Computed values

| compound | space group | method | result |
|---|---|---|---|
| OsGa$_3$ | P4$_2$/mnm | DFT-r2SCAN | EFG tensor eigenvalue V$_{zz}$ for Os -4.91 ×10²¹ V/m²; EFG asymmetry parameter η at the Os site 0.10; absolute value of the nuclear quadrupole coupling constant of osmium 102 MHz; maximum osmium nuclear quadrupole resonance (NQR) frequency 51.1 MHz |
| PtAu2Bi6 | P-31m | r2SCAN+rVV10 | EFG tensor eigenvalue V$_{zz}$ for Au -2.58 ×10²¹ V/m²; EFG asymmetry parameter η at the Au site 0.00; absolute value of the nuclear quadrupole coupling constant of gold 34.1 MHz; maximum gold nuclear quadrupole resonance (NQR) frequency 17.0 MHz; EFG asymmetry parameter η at the Bi site 0.05 |
| ZrAuZnSn | Pmmm | DFT-r2SCAN | EFG tensor eigenvalue V$_{zz}$ for Au 18.0 ×10²¹ V/m²; EFG asymmetry parameter η at the Au site 0.20 |
| IrTeSe | P3m1 | r2SCAN+rVV10 | EFG tensor eigenvalue V$_{zz}$ for Ir 5.82 ×10²¹ V/m²; EFG asymmetry parameter η at the Ir site 0.00; absolute value of the nuclear quadrupole coupling constant of iridium 115 MHz; maximum iridium nuclear quadrupole resonance (NQR) frequency 57.4 MHz |
| AuSn$_2$Sb | R3m | r2SCAN+rVV10 | EFG tensor eigenvalue V$_{zz}$ for Au 2.90 ×10²¹ V/m²; EFG asymmetry parameter η at the Au site 0.00; absolute value of the nuclear quadrupole coupling constant of gold 38.4 MHz; maximum gold nuclear quadrupole resonance (NQR) frequency 19.2 MHz |
| Mo$_{12}$PtSi$_3$ | Pmmm | DFT-r2SCAN | EFG tensor eigenvalue V$_{zz}$ for Pt 2.23 ×10²¹ V/m²; EFG asymmetry parameter η at the Pt site 0.01 |
| Ti$_3$IrO | I4/mcm | DFT-r2SCAN | EFG tensor eigenvalue V$_{zz}$ for Ir -3.89 ×10²¹ V/m²; EFG asymmetry parameter η at the Ir site 0.08; absolute value of the nuclear quadrupole coupling constant of iridium 76.7 MHz; maximum iridium nuclear quadrupole resonance (NQR) frequency 38.4 MHz |
| Ta6Nb3Au | P21/m | DFT-r2SCAN | EFG tensor eigenvalue V$_{zz}$ for Au 6.60 ×10²¹ V/m²; EFG asymmetry parameter η at the Au site 0.04; absolute value of the nuclear quadrupole coupling constant of gold 87.3 MHz; maximum gold nuclear quadrupole resonance (NQR) frequency 43.6 MHz |
| KAuSn$_3$ | I4mm | DFT-r2SCAN | EFG tensor eigenvalue V$_{zz}$ for Au -8.66 ×10²¹ V/m²; EFG asymmetry parameter η at the Au site 0.00 |
| LaIrGaN | P4/nmm | DFT-r2SCAN | EFG tensor eigenvalue V$_{zz}$ for Ir 20.9 ×10²¹ V/m²; EFG asymmetry parameter η at the Ir site 0.00 |
| YRhCuAu | Pmmm | DFT-r2SCAN | EFG tensor eigenvalue V$_{zz}$ for Au 17.0 ×10²¹ V/m²; EFG asymmetry parameter η at the Au site 0.60; absolute value of the nuclear quadrupole coupling constant of gold 225 MHz; maximum gold nuclear quadrupole resonance (NQR) frequency 119 MHz |
| La$_3$Cu$_3$Au$_2$ | Cmcm | DFT-r2SCAN | EFG tensor eigenvalue V$_{zz}$ for Au 29.7 ×10²¹ V/m²; EFG asymmetry parameter η at the Au site 0.15; absolute value of the nuclear quadrupole coupling constant of gold 393 MHz; maximum gold nuclear quadrupole resonance (NQR) frequency 197 MHz |
| IrBi2 | P21/c | r2SCAN+rVV10 | EFG tensor eigenvalue V$_{zz}$ for Ir 11.3 ×10²¹ V/m²; EFG asymmetry parameter η at the Ir site 0.49; absolute value of the nuclear quadrupole coupling constant of iridium 223 MHz; maximum iridium nuclear quadrupole resonance (NQR) frequency 116 MHz |
| CaAuSn2 | Cmcm | DFT-r2SCAN | EFG tensor eigenvalue V$_{zz}$ for Au 6.93 ×10²¹ V/m²; EFG asymmetry parameter η at the Au site 0.99 |
| BaYAl | Cmcm | r2SCAN+rVV10 | EFG tensor eigenvalue V$_{zz}$ for Al -1.20 ×10²¹ V/m²; EFG asymmetry parameter η at the Al site 0.27; absolute value of the nuclear quadrupole coupling constant of aluminum 4.26 MHz; maximum aluminum nuclear quadrupole resonance (NQR) frequency 1.26 MHz |
| Ta$_4$Nb$_3$Au | Pmmm | DFT-r2SCAN | EFG tensor eigenvalue V$_{zz}$ for Au 15.9 ×10²¹ V/m²; EFG asymmetry parameter η at the Au site 0.39; absolute value of the nuclear quadrupole coupling constant of gold 211 MHz; maximum gold nuclear quadrupole resonance (NQR) frequency 108 MHz |
| Y$_2$IrCu$_2$ | C2/m | DFT-r2SCAN | EFG tensor eigenvalue V$_{zz}$ for Ir -18.9 ×10²¹ V/m²; EFG asymmetry parameter η at the Ir site 0.63; absolute value of the nuclear quadrupole coupling constant of iridium 374 MHz; maximum iridium nuclear quadrupole resonance (NQR) frequency 199 MHz |
| Sr2PtAg | P21/m | DFT-r2SCAN | EFG tensor eigenvalue V$_{zz}$ for Pt 11.4 ×10²¹ V/m²; EFG asymmetry parameter η at the Pt site 0.13 |
| CrGeOS | P1 | DFT-r2SCAN | EFG tensor eigenvalue V$_{zz}$ for Cr -1.93 ×10²¹ V/m²; EFG asymmetry parameter η at the Cr site 0.51; absolute value of the nuclear quadrupole coupling constant of chromium 7.01 MHz; maximum chromium nuclear quadrupole resonance (NQR) frequency 3.66 MHz; EFG tensor eigenvalue V$_{zz}$ for Ge -16.2 ×10²¹ V/m²; EFG asymmetry parameter η at the Ge site 0.58 |
| CsAuGa$_2$ | Cmcm | DFT-r2SCAN | EFG tensor eigenvalue V$_{zz}$ for Au 23.8 ×10²¹ V/m²; EFG asymmetry parameter η at the Au site 0.07 |
| Cs$_2$HgZrSe$_4$ | Fddd | r2SCAN+rVV10 | EFG tensor eigenvalue V$_{zz}$ for Hg -14.2 ×10²¹ V/m²; EFG asymmetry parameter η at the Hg site 0.06 |
| ScHfAu$_2$Ga$_2$ | P$\bar{6}$m2 | DFT-r2SCAN | EFG tensor eigenvalue V$_{zz}$ for Au 22.8 ×10²¹ V/m²; EFG asymmetry parameter η at the Au site 0.00; absolute value of the nuclear quadrupole coupling constant of gold 302 MHz; maximum gold nuclear quadrupole resonance (NQR) frequency 151 MHz |
| CoNi2RhIr | P21/m | DFT-r2SCAN | EFG tensor eigenvalue V$_{zz}$ for Ir 4.76 ×10²¹ V/m²; EFG asymmetry parameter η at the Ir site 0.20; absolute value of the nuclear quadrupole coupling constant of iridium 93.9 MHz; maximum iridium nuclear quadrupole resonance (NQR) frequency 47.3 MHz |
| La$_2$Pd$_3$AuSb$_4$ | P$\bar{4}$m2 | DFT-r2SCAN | EFG tensor eigenvalue V$_{zz}$ for Au -6.35 ×10²¹ V/m²; EFG asymmetry parameter η at the Au site 0.00 |